Calculated properties

Crystal & Space group & Case & Theory & Result \\
\hline
Ba2In5As5 & Pnma & - & r²SCAN+rVV10 & enthalpy of formation -0.74 eV atom⁻¹ \\
triclinic Ca$_{2}$CrWO$_{6}$ & No. 2 & - & r²SCAN+U & average electron effective mass 0.93 mₑ \\
TiNiZn & Cmcm & - & r2SCAN meta-GGA & bulk modulus K 155 GPa \\
Mg5Pt & Cmcm & - & r2SCAN meta-GGA & unscreened free-carrier plasma energy ħω_p 5.67 eV; minimum principal-axis bare plasma energy ħω_p,min 5.28 eV; lowest plasmon energy ħω_pl 10.51 eV; plasmonic figure of merit −ε′/ε″ at 633 nm 1.9; absorptance averaged over the solar spectrum in the opaque limit 17 %; visible transmittance T$_{vis}$ at a film thickness of 10 nm 29 % \\
tetragonal Cu$_{2}$PdSiTe$_{4}$ & No. 121 & - & r²SCAN+rVV10 & enthalpy of formation -0.10 eV atom⁻¹ \\
monoclinic Cu$_{3}$SbS$_{2}$ & No. 12 & 121Sb Mössbauer spectrum & r2SCAN meta-GGA & Sb Mössbauer isomer shift with respect to InSb -2.00 mm/s; Sb quadrupole coupling constant -16.95 mm/s; zz component of the Sb electric-field-gradient tensor in its principal axis system 38.7 ×10²¹ V/m²; quadrupole asymmetry parameter for antimony 0.74 \\
trigonal KCuRe$_{2}$O$_{8}$ & No. 147 & - & r2SCAN meta-GGA & m$_{e}$* (∥ ab) 3.2 mₑ; c-axis electron effective mass 4.0 mₑ \\
monoclinic Bi$_{2}$(SeO$_{3}$)$_{2}$(SeO$_{4}$) & No. 15 & - & r2SCAN meta-GGA & density of states effective mass for electrons 2.3 mₑ; N$_{C}$ (300 K) 8.5e+19 cm^-3; energy separation between the two lowest conduction bands 0.22 eV; m$_{h}$ 9.3 mₑ; valence band DOS mass 8.9 mₑ; N$_{V}$ (300 K) 6.6e+20 cm^-3 \\
orthorhombic Mg$_{2}$Au$_{5}$Zn & No. 55 & - & r2SCAN meta-GGA & reflectance at a wavelength of 450 nm 74 %; reflectance at a wavelength of 550 nm 76 %; reflectance at a wavelength of 633 nm 79 %; reflectance at a wavelength of 650 nm 80 % \\
SrFe4Si6 & I-42m & - & r2SCAN meta-GGA & maximum spin moment within an atomic sphere 1.18 μ_B; ΔE (lowest non-altermagnetic order minus lowest altermagnetic order) -33 meV per magnetic atom \\
Ba2Ru2Ga5 & P4/mmm & - & r2SCAN meta-GGA & number of electrons in occupied 5p states per Ba atom 5.9; normalized first moment of the occupied Ba 5p projected density of states about E$_{F}$ -14.12 eV; number of electrons in occupied 4d states per Ru atom 7.5; normalized first moment of the occupied Ru 4d projected density of states about E$_{F}$ -2.28 eV; number of electrons in occupied 4s states per Ga atom 1.4; normalized first moment of the occupied Ga 4s projected density of states about E$_{F}$ -6.04 eV \\
Na2CuPuCl8 & P-1 & - & HSE06 hybrid DFT & calculated minimum vertical gap between the valence and conduction bands 2.25 eV \\
rhombohedral TlMg(SO$_{4}$)$_{2}$ & No. 148 & - & r2SCAN meta-GGA & avg. Bader vol. (Tl) 21.7 Å³; avg. Bader vol. (Mg) 4.7 Å³; avg. Bader vol. (S) 3.4 Å³; avg. Bader vol. (O) 14.0 Å³ \\
monoclinic Bi$_{3}$O$_{4}$F & No. 13 & - & r2SCAN meta-GGA & bulk modulus K 34 GPa \\
monoclinic Ba$_{3}$Sr$_{5}$MnTi$_{7}$O$_{24}$ & No. 8 & - & r²SCAN+U & average electron effective mass 3.10 mₑ \\
orthorhombic Ti$_{3}$Ni$_{5}$ & No. 72 & - & r2SCAN meta-GGA & reflectance at a wavelength of 450 nm 57 %; reflectance at a wavelength of 550 nm 54 %; reflectance at a wavelength of 633 nm 54 %; reflectance at a wavelength of 650 nm 54 % \\
orthorhombic La$_{4}$C$_{2}$Br$_{5}$ & No. 71 & - & r²SCAN+rVV10 & unscreened free-carrier plasma energy ħω_p 1.77 eV; minimum principal-axis bare plasma energy ħω_p,min 0.26 eV; lowest plasmon energy ħω_pl 1.05 eV; interband threshold energy E$_{ib}$ 0.49 eV; above-plasmon transparency window width 0.40 eV; absorptance averaged over the solar spectrum in the opaque limit 73 % \\
monoclinic Ac2NSBr & C2/m, monoclinic & - & r²SCAN+rVV10 & mean atomic volume 28.2 Å³ per atom \\
trigonal W$_{2}$MoSe$_{6}$ & No. 156 & - & r²SCAN+rVV10 & average electron effective mass 0.73 mₑ \\
Zr5NbRu4 & P4/mmm & - & r2SCAN meta-GGA & mean imaginary part of the interband dielectric function from 800 to 2500 nm 39 \\
hexagonal Mn$_{6}$ZnGe$_{6}$ & No. 191 & - & r2SCAN meta-GGA & ε$_{1}$ at 633 nm 3.3; ε$_{2}$ at 633 nm 26 \\
hexagonal Zr$_{6}$NiBi$_{2}$ & No. 189 & - & r2SCAN meta-GGA & unscreened free-carrier plasma energy ħω_p 3.02 eV; minimum principal-axis bare plasma energy ħω_p,min 1.65 eV; lowest plasmon energy ħω_pl 16.72 eV; absorptance averaged over the solar spectrum in the opaque limit 46 %; visible transmittance T$_{vis}$ at a film thickness of 10 nm 25 %; hyperbolic bandwidth 0.00 eV \\
orthorhombic Mo$_{2}$RhPt$_{5}$ & No. 38 & - & r2SCAN meta-GGA & L* (CIELAB colour) 83; CIE 1976 a* coordinate 2; CIE b* -5; C* 6 \\
trigonal Ru$_{2}$OF$_{5}$ & No. 152 & - & r2SCAN meta-GGA & mean net atomic charge of Ru from Bader analysis 1.93 e; mean net atomic charge of O from Bader analysis -0.72 e; mean net atomic charge of F from Bader analysis -0.63 e \\
tetragonal CaRhAs$_{2}$ & No. 139 & - & r2SCAN meta-GGA & absorption cross section per unit volume of a small sphere in water from 400 to 700 nm 21 μm²/μm³; absorption cross section per unit volume of a small sphere in water from 700 to 1350 nm 4.3 μm²/μm³ \\
trigonal ThCoAs & No. 164 & - & HSE06 hybrid DFT & magnitude of the largest Co magnetic moment within atomic spheres 1.42 μ_B; magnitude of the largest Th magnetic moment within atomic spheres 0.15 μ_B \\
C9H10AgNO3 & P21 & - & r²SCAN+rVV10 & enthalpy of formation -0.29 eV atom⁻¹ \\
TlGaPaCl6 & P-31c & - & r²SCAN+rVV10 & avg. Bader vol. (Tl) 33.1 Å³; avg. Bader vol. (Ga) 24.0 Å³; avg. Bader vol. (Pa) 19.8 Å³; avg. Bader vol. (Cl) 35.1 Å³ \\
orthorhombic BaSrPt$_{2}$Ga$_{4}$ & No. 38 & - & r2SCAN meta-GGA & interband part of Im ε(ω) at a photon energy of 0.5 eV 54; interband part of Im ε(ω) at a photon energy of 0.75 eV 32; interband part of Im ε(ω) at a photon energy of 1 eV 29; interband part of Im ε(ω) at a photon energy of 1.25 eV 25; interband part of Im ε(ω) at a photon energy of 1.5 eV 21; interband part of Im ε(ω) at a photon energy of 2 eV 14 \\
monoclinic CaAgCoF$_{6}$ & No. 9 & - & r²SCAN+U & enthalpy of formation -2.59 eV atom⁻¹ \\
tetragonal MgRh$_{4}$In$_{3}$ & No. 139 & - & r2SCAN meta-GGA & number of electrons in occupied 4d states per Rh atom 8.6; normalized first moment of the occupied Rh 4d projected density of states about E$_{F}$ -2.32 eV; number of electrons in occupied 5s states per In atom 1.0; normalized first moment of the occupied In 5s projected density of states about E$_{F}$ -6.72 eV; number of electrons in occupied 5p states per In atom 2.1; normalized first moment of the occupied In 5p projected density of states about E$_{F}$ -3.84 eV \\
triclinic C$_{11}$H$_{13}$BrN$_{2}$O$_{2}$S$_{2}$ & No. 2 & - & r²SCAN+rVV10 & electron effective mass m$_{e}$* (9° off the b-axis) 2.7 mₑ; electron effective mass in a direction tilted 22 degrees from the a axis 2.9 mₑ; effective electron mass at 19° to the ab-plane normal 11 mₑ \\